Ga substituting for Al adjacent to an O vacancy in alpha-Al2O3 (R-3c) (charge -2, atom: O with 3 Al at 1.82 to 1.90 Å and 1 Ga at 2.15 Å, 1.9 Å from the defect) was studied in r²SCAN, where its Bader charge of O (ground state) equals -1.61 e and its change in the Bader charge of O (from the perfect crystal) equals 0.07 e.
Within HSE06, Sc substituting for In in bixbyite In2O3 (In(C2) site, q = +2) is found to have a distance from Sc to O (the 2 nearest O) of 2.08 Å, a stretching force constant between Sc and O (the 2 nearest O) of 5.9 eV/Å², a distance from Sc to O (the 3rd to 4th nearest O) of 2.09 Å, a stretching force constant between Sc and O (the 3rd to 4th nearest O) of 6.2 eV/Å², a distance from Sc to O (the 5th to 6th nearest O) of 2.11 Å and a stretching force constant between Sc and O (the 5th to 6th nearest O) of 3.9 eV/Å².
Within r²SCAN+rVV10 on r²SCAN geometries, an Rh atom dissolved interstitially in amorphous GeSe (charge 0 e, most stable site in each amorphous cell, cell-averaged) (remark: not checked against measurements; a learned potential made the glass) is found to have a solution energy (against bulk Rh) of -0.89 eV and a solution energy (against a free Rh atom) of -6.68 eV.
Within r²SCAN, N interstitial migration in hexagonal Ti2AlC (P63/mmc) (highest saddle point for 3D diffusion, N coordinated by 1 C, host C displaced from lattice sites) is found to have a shortest N-C distance of 1.42 Å and a distance of N from the nearest ideal C site (a vacated one) of 0.26 Å.
Within HSE06, Sc substituting for Si adjacent to a Si vacancy in 4H-SiC (both defects at cubic (k) sites of the Si sublattice, net magnetic moment 2 μB at q = -1 and 3 μB at q = -2, not the lowest-energy form but a metastable one at q = -2) (remark: the same atoms are lower as another defect; the spin is unsure; the pair isn't bound at some charges) is found to have a transition level above valence band (-1/-2) of 2.04 eV and a transition level below conduction band (-1/-2) of 1.10 eV.
F on O's site next to In on Ga's site in β-Ga2O3 (C2/m) (charge +1, on the Ga site with 6 O at 1.94 to 2.07 Å and the O site with 3 Ga at 1.84 to 1.94 Å, atom: In with 5 O at 2.05 to 2.17 Å and 1 F at 2.23 Å, part of the defect) was studied in PBEsol ΔSCF on r²SCAN geometries (remark: such values missed their lab check, which had only other elements), where its core-level In 3d binding-energy shift (relative to In on Ga's site at charge 0) equals 0.75 eV.
Within r²SCAN on r²SCAN+rVV10 geometries, a C atom (bonded to 3 H and C; one of 4 alike) of intact adsorbed Zr(NEtMe)4 on clean Ru(0001) surface (adsorption density 0.63 nm⁻²) is found to have a Bader charge of C (ground state) of -0.04 e, a Bader charge of C (with the core hole, counting its charge) of -1.13 e, an adsorbate's gain of Bader electrons with the core hole (which overstates the charge transfer) of 0.53 and a range of the initial-state C 1s shifts over the like atoms (highest less lowest) of 0.21 eV.
Within ωB97M-V//ωB97X-D3(BJ), the gas-phase dissociation BMe3(SMe2)⁻ (in loosely held pieces) → BMe2(SMe2)⁻ (as loosely held pieces) + CH3 (remark: not checked against measurements; the ion is at best metastable; a dipole-bound anion wouldn't show in this basis) is found to have a dissociation energy at 0 K of 2.57 eV.